Calculated properties

At the r²SCAN level, Ba2CuZn2P3 (space group P63/mmc, #194) (at 300 K) shows a cubic forces at classical thermal displacements percent of harmonic of 24, a four phonon percent of heat carrying phonons scattering of 8 and a tunnelling percent of conductivity of 3.
According to r²SCAN, Zn3(AsO4)2 (space group P21/c) (at 300 K) has a cubic forces at classical thermal displacements percent of harmonic of 15, a four phonon percent of heat carrying phonons scattering of 21 and a tunnelling percent of conductivity of 36.
At the r²SCAN level, K3Eu(PO4)2 (space group P21/m) (at 300 K) shows a cubic forces at classical thermal displacements percent of harmonic of 15, a four phonon percent of heat carrying phonons scattering of 18 and a tunnelling percent of conductivity of 28.
According to r2SCAN+rVV10, 1T-SnSe2 (space group P-3m1) (at 300 K) has a cubic forces at classical thermal displacements percent of harmonic of 17, a four phonon percent of heat carrying phonons scattering of 5 and a tunnelling percent of conductivity of 1.